Q: What does PBE give for Pb5Zn3S7Se (space group P3m1)?
A: The average electron effective mass is 1.03 m₀.

Q: What does PBE give for AlGaN$_2$ (space group P3m1, #156) (-0.75% uniaxial strain along [0001])?
A: The average electron effective mass is 0.24 m₀.

Q: What does r²SCAN+D3(BJ) give for B$_3$P$_2$As (space group I$\bar{4}$m2, #119) (+1% uniaxial strain along [100], other dimensions held)?
A: The reciprocal of the direction-averaged inverse hole effective mass is 0.251 m₀, the energy relative to the unstrained structure is 1.286 meV per atom and the applied uniaxial stress (σ > 0 for tension) is 3.851 GPa.

Task: estimate the SevenNet-0 (machine-learned potential) result for KLiTa2O6 (space group R32) (remark: without LO-TO splitting).
Answer: highest phonon wavenumber at q = 0 (without LO–TO splitting) 912 1/cm

Task: estimate the SevenNet-l3i5 (machine-learned potential) result for RuTiSr$_2$O$_6$ (space group I4/m, #87) (remark: without LO-TO splitting).
Answer: highest phonon wavenumber at q = 0 (without LO–TO splitting) 742 1/cm

Task: estimate the PBE result for GaInHgTe$_4$ (space group I$\bar{4}$, #82) (+1.5% biaxial strain in the (001) plane).
Answer: strain along the (001) plane normal -1.620 %

Task: estimate the PBE+D3(BJ) result for Pt2SSe2Te (space group P3m1).
Answer: average volume per atom 20.5 Å^3/atom

Task: estimate the PBEsol result for Sr2ZrHfO6 (space group Fm-3m).
Answer: formation enthalpy -3.35 eV/atom

Task: estimate the PBEsol result for AgLaOS (space group P3m1, #156).
Answer: formation enthalpy -1.76 eV/atom

Task: estimate the PBE result for In$_4$PAs$_2$Sb (space group Pm, #6).
Answer: average volume per atom 30.4 Å^3/atom

Task: estimate the PBEsol result for Ta$_2$O$_5$ (space group Cmmm, #65).
Answer: length of lattice vector a 3.849 angstrom, b-axis length 13.01 angstrom, lattice parameter c 3.868 angstrom, D$_{calc}$ 7.575 g/cm3, average distance from each atom to its closest neighbor 1.937 angstrom and shortest O–neighbor distance in the first coordination shell 1.904 angstrom
When Ta2O5 (phase not stated) is measured, the density is 8.02 g/cm³.

Task: estimate the r2SCAN result for PdAs2 (space group Pa-3).
Answer: Poisson's ratio from the Hill-averaged bulk and shear moduli 0.277, polycrystalline longitudinal sound velocity 5.200 km s⁻¹, polycrystalline transverse sound velocity 2.890 km s⁻¹ and Debye temperature (elastic) 364.0 K

Task: estimate the SevenNet-l3i5 (machine-learned potential) result for LiBSiS$_4$ (space group I$\bar{4}$, #82).
Answer: average volume per atom 18.6 Å^3/atom

Q: What does r2SCAN give for Ti$_8$CN$_3$ (space group P2/m, #10) (at 12 GPa)?
A: The average volume per atom is 11.9 Å^3/atom.

Task: estimate the LDA result for HfMg$_2$GeO$_6$ (space group R3, #146) (remark: doubtful: it includes the strain energy of another functional's geometry).
Answer: formation enthalpy -2.94 eV/atom

Q: What does r2SCAN give for RuZrSr$_2$O$_6$ (space group I4/m, #87) (+3% biaxial strain in the (001) plane)?
A: The density of states within about 0.2 eV of the Fermi energy is 0.249 states/eV per atom, the spin polarisation in the vicinity of the Fermi level is -100 %, the max. atomic spin moment m$_s$ is 1.471 Bohr magnetons, the energy relative to the unstrained structure is 21.29 meV per atom and the mean biaxial stress (tension positive) is 8.242 GPa.